Simulation summary

When cubic SrTiO3 (Pm-3m) doped with Ce on 3.7% of the Ti sites (6.2×10²⁰ cm⁻³) (periodic array of neutral dopants, at the undoped r2SCAN lattice, no spin-orbit coupling) is calculated with TASK on r2SCAN geometries (remark: not checked against measurements; forms that distort the whole host were lower), the band velocity relative to the undoped band's (corrected for the array's band folding, conduction band, at the level that one electron per dopant would reach) is 1.02, the spectral weight kept by the unfolded band (conduction band, at the level that one electron per dopant would reach) is 74 %, the share of the band on Ce (conduction band, at the level that one electron per dopant would reach) is 0.1 % and the share of the band on the replaced atom before doping (conduction band, at the level that one electron per dopant would reach) is 3.6 %. When (Be, Ge)-codoped GaN in the rocksalt structure (16.7% and 16.7% of cation sites, respectively) (stress-free, one quasi-random Ga32Be8Ge8N48 cell) is calculated with r2SCAN+rVV10 (remark: not checked against measurements), the lattice constant a is 4.190 Å. We ran HSE06 on r2SCAN geometries on an In atom (bonded to 6 O; 3.39 Å from the defect) at an O vacancy (charge +2; the missing O was bonded to 2 In and 2 Zn; nearest metals Zn at 1.8 Å, In at 2.6 Å, Zn at 2.6 Å, In at 2.7 Å and In at 3.4 Å) in a-InGaZnO (In:Ga:Zn = 2:1:3) (remark: such values missed their lab check, which had only other elements; a learned potential made the glass; includes a lasting rearrangement of the glass) and found that its quadrupole coupling C_Q of ¹¹⁵In is -116 MHz. We ran r2SCAN on orthorhombic Pmc2₁ MgZnO2 with Al at 1.3×10²¹ cm⁻³ on 6.25% of Zn sites (ordered alloy, periodic array of neutral dopants, at the undoped r2SCAN lattice, no spin-orbit coupling) (remark: not checked against measurements) and found that its Fermi level above the conduction band edge (undoped host with as many electrons in jellium) is 1.101 eV. When initially bare rutile GeO2(110), after replacing 5.6 O per nm² by 2 F each (1.07 nm² cell) is calculated with RPBE//r2SCAN+rVV10 (remark: sensitive to the slab's thickness), the shift of the vacuum level from the unmodified surface (against the potential deep in the slab) is 1.36 eV. When the intermediate in the aqueous cleavage of the Al-Sb bond of AlCl2(H2O)-SbH2 (a cluster model of AlSb) by HF (3 further explicit waters, etchant at 1 mol/L, a path on which the metal first binds the new group; at this point: with the bond whole and a new group other than water on the metal) is calculated with ωB97M-V/SMD//B3LYP-D4, the Al-Sb Wiberg bond order (bond to the leaving group) is 0.89, the intrinsic atomic orbital charge on the central Al is 0.95 e, the intrinsic atomic orbital charge on the leaving Sb is -0.03 e and the Al-F Wiberg bond order (new bond) is 0.48. When O-deficient orthorhombic Pca2_1 ZrO2 with uncompensated vacancies on 3.12% of the O sites (clamped to the polar phase's (001) plane at 0% biaxial strain, in its own lowest orientation, Zr32O62 cell) is calculated with r2SCAN+rVV10, the volume per cation site is 33.76 Å³ and the mean in-plane stress (positive if tensile) is 0.0 GPa. When manganese at the yttrium position in cubic Y2O3 (space group Ia-3, no. 206) (charge +1, spin 3/2, on the Y site with 6 O at a mean 2.28 Å, about S6 symmetry, nucleus: Mn with 6 O at 1.99 to 2.00 Å, part of the defect and with the most spin) is calculated with PBEsol on HSE06 geometries (remark: not checked against measurements), the quadrupole coupling eQVzz/h of ⁵⁵Mn is 7.97 MHz.